Calculated properties

Within DFT-LDA, triclinic Rb2NbVO2I8 (No. 2) (remark: doubtful: it includes the strain energy of another functional's geometry) is found to have a mixing energy relative to RbVOI4 and RbNbOI4 in the C2/m structure of 6.386 meV/atom.